{"formula": "W3Mo3Al2", "sg": "R32", "case": "(10-10) surface, 10.1 Å film", "xc": "DFT (r2SCAN)", "specific surface energy [J/m²]": 3.16}
{"formula": "SrCa8Pd6", "sg": "R-3", "case": "(0001) surface plane, t_film = 12.0 Å", "xc": "rev-vdW-DF2", "density of electronic states g(E) within roughly 0.2 eV on either side of the Fermi level [states/eV per atom]": 0.461}
{"formula": "NiCl2", "sg": "P63mc", "case": "2D sheet, thickness of 2 layers", "xc": "TASK", "electron affinity [eV]": 5.05}
{"formula": "ZnAlPS", "case": "(11-20) film, about 13 Å thick (on the ordered crystal's own axes), with As for the outermost P", "xc": "TASK", "ionization potential [eV]": 6.14}
{"formula": "TaWMoSi6", "sg": "I4mm", "case": "(110) surface plane, t_film = 6.8 Å", "xc": "rev-vdW-DF2", "remark": "doubtful: it includes the strain energy of another functional's geometry", "specific surface energy [J/m²]": 2.50}
{"formula": "LuScTa2O8", "sg": "C2", "case": "neutral V_Ta (site 1 of 2), 24-atom supercell, referenced to the pure elements", "xc": "MACE-MPA-0 (machine-learned potential)", "defect formation enthalpy ΔHf [eV]": 13.81}
{"formula": "V5Se4", "sg": "I4/m", "case": "La substituting for V (12-fold site), 1 in 15", "xc": "r2SCAN-L", "remark": "doubtful: it includes the strain energy of another functional's geometry", "substitution energy [eV]": 3.35}
{"formula": "AuAlS2", "sg": "P42/m", "case": "(101) surface, 16.7 Å film", "xc": "DFT (PBEsol)", "ionization potential [eV]": 6.27}
{"formula": "InSnBi", "sg": "F-43m", "case": "Hg substituting for In, 1 in 8", "xc": "DFT (PBEsol)", "density of electronic states g(E) within roughly 0.4 eV on either side of the Fermi level [states/eV per atom]": 0.449}
{"formula": "Cd4Hg2SSe5", "sg": "R3", "case": "Al_Hg (site 1 of 2), 1/4 substitution", "xc": "BLYP", "remark": "doubtful: it includes the strain energy of another functional's geometry", "substitution energy [eV]": -1.12}
{"formula": "Co4PtNi2", "sg": "R3m", "case": "(11-20) surface, 5.1 Å film", "xc": "DFT (r2SCAN)", "mean nearest-neighbor separation [Å]": 2.371, "separation of the film's two opposite outermost atomic planes [Å]": 4.229, "shortest interatomic distance d_min [Å]": 2.306}
{"formula": "Zr6NiSi5", "sg": "C2/m", "case": "close pair", "xc": "DFT (PBEsol)", "remark": "doubtful", "pairwise interaction energy ΔE_int (positive = repulsive) [eV]": 0.978}
{"formula": "Ti2Ni", "sg": "Fd-3m", "case": "In_Ti (6-fold site), 1/16 substitution", "xc": "optB88-vdW", "remark": "doubtful: it includes the strain energy of another functional's geometry", "substitution energy [eV]": 0.61}
{"formula": "MgYPd2", "sg": "P4/mmm", "case": "neutral Mg vacancy, 32-atom cell", "xc": "OFR2", "density of electronic states g(E) within roughly 0.4 eV on either side of the Fermi level [states/eV per atom]": 0.416}
{"formula": "A15 Ti3Pt", "case": "Ag_Ti, 1/24 substitution", "xc": "DFT (r2SCAN)", "substitution energy [eV]": 0.96}
{"formula": "ordered FeCo2Si0.5Ge1.5", "sg": "Pmm2", "xc": "OFR2", "total magnetic moment per atom [μB/atom]": 0.52}
{"formula": "AgMnSe2", "sg": "P-3m1", "case": "(11-20) surface plane, t_film = 7.5 Å", "xc": "DFT (r2SCAN)", "specific surface energy [J/m²]": 0.46}
{"formula": "AgIn4", "sg": "I4/m", "xc": "HISS", "computed energy band gap [eV]": 0.00}
{"formula": "Y6RuSb2", "sg": "P-62m", "case": "(10-10) surface plane, t_film = 21.1 Å", "xc": "WC", "remark": "doubtful: it includes the strain energy of another functional's geometry", "specific surface energy [J/m²]": 1.01}
{"formula": "ordered InP0.2As0.8", "sg": "Imm2", "case": "(010) surface plane, t_film = 10.7 Å", "xc": "r2SCAN+D3(BJ)", "ionization potential [eV]": 5.15}
{"formula": "MoIr5RhGa", "sg": "Pmmm", "xc": "DFT (PBEsol)", "atomic volume [Å^3/atom]": 14.1}
{"formula": "Ca3Ag2Ge4", "sg": "C2/m", "xc": "DFT (r2SCAN)", "remark": "without LO-TO splitting", "highest-frequency Γ mode without LO–TO splitting [cm⁻¹]": 226}
{"formula": "YRuAl11", "sg": "C2/m", "case": "Lu_Y, 1/4 substitution", "xc": "DFT (r2SCAN)", "density of electronic states g(E) within roughly 0.4 eV on either side of the Fermi level [states/eV per atom]": 0.389}
{"formula": "MnS2", "sg": "P63mc", "case": "2D sheet, thickness of 2 layers", "xc": "DFT (LDA)", "density of electronic states g(E) within roughly 0.2 eV on either side of the Fermi level [states/eV per atom]": 0.516, "spin polarisation of the electronic states near the Fermi level [%]": -16.87, "maximum spin magnetic moment on a single atom [μ_B]": 2.567}
{"formula": "CoSi", "sg": "P21/c", "case": "(100) surface plane, t_film = 7.6 Å", "xc": "MACE-MPA-0 (machine-learned potential)", "specific surface energy [J/m²]": 2.04}
{"formula": "HfPtGe", "sg": "P-62m", "case": "(10-10) surface plane, t_film = 11.6 Å", "xc": "r2SCAN-L", "density of electronic states g(E) within roughly 0.2 eV on either side of the Fermi level [states/eV per atom]": 0.659}
{"formula": "K2NiF4-type K2ZnF4", "xc": "r2SCAN+D3(BJ)-ATM", "computed widest DOS gap near the Fermi level EF [eV]": 5.116, "computed HOMO-LUMO gap [eV]": 5.116}
{"formula": "ordered Cd0.2Hg0.4Zn0.4Se", "sg": "Imm2", "case": "(010) surface plane, t_film = 8.3 Å", "xc": "DFT (PBEsol)", "ionization potential [eV]": 5.39}
{"formula": "Ag5Cu3", "sg": "R-3m", "xc": "EAM (force field)", "bulk modulus B [GPa]": 118}
{"formula": "Mg9InSn2", "sg": "P4/mmm", "case": "neutral Sn_i, 24-atom supercell, referenced to the pure elements", "xc": "PET-MAD-S 1.6 (machine-learned potential)", "defect formation enthalpy ΔHf [eV]": 2.10}
{"formula": "ScInS3", "sg": "Cmc21", "xc": "DFT (LDA)", "atomic volume [Å^3/atom]": 22.0}
{"formula": "La3Co2Sn7", "sg": "P2/m", "case": "Pt_Co, 1/4 substitution", "xc": "hybrid DFT (HSE06)", "substitution energy [eV]": -2.06}